Formula, Case, Functional, Remark, Average ΔE of reaction over the coverage range from zero to the present coverage [eV], ΔEr averaged over the coverage interval starting at 2.3 nm⁻² and ending at this coverage [eV]
"Ge(100)-(2×1) with one OH and one H on each dimer, all OH on the same side of the dimer row, after replacing 3.1 OH per nm² by Cl", "reaction OH(surface) + HCl(g) → Cl(surface) + H2O(g), 1.28 nm² cell", rev-vdW-DF2//r²SCAN+rVV10, r2SCAN+rVV10 missed its lab check on metals, -0.60, -0.62